{"formula": "Al12P10SbAs", "sg": "Amm2, no. 38", "xc": "r²SCAN+rVV10", "hole mass (harmonic mean over directions) [m_e]": 0.400}
{"formula": "CoNiSi4(101)", "sg": "P4/mmm, no. 123", "case": "film thickness 12.3 Å", "xc": "GGA-PBE", "density of states within about 0.2 eV of the Fermi level [states/eV per atom]": 0.257}
{"formula": "GeAsSe", "sg": "Pnna, no. 52", "case": "nanosheet, 2L", "xc": "DFT-LDA", "electron affinity [eV]": 4.24}
{"formula": "Pd2PtCo3O6", "sg": "C2/m", "case": "(100) surface, 9.8 Å film", "xc": "GGA-PBEsol", "theoretical band gap [eV]": 0.00}
{"formula": "InAlGa2O6", "sg": "R3, no. 146", "xc": "HSE", "theoretical band gap [eV]": 4.12}
{"formula": "HfTiTeSe3", "case": "sheet", "xc": "GGA-PBE", "remark": "doubtful", "work function [eV]": 5.12}
{"formula": "SbAsP2", "sg": "P1, no. 1", "case": "nanosheet, 1 layer thick", "xc": "HSEsol", "theoretical band gap [eV]": 0.93}
{"formula": "Au2BrCl", "sg": "I41md, no. 109", "xc": "r²SCAN", "bulk modulus [GPa]": 16}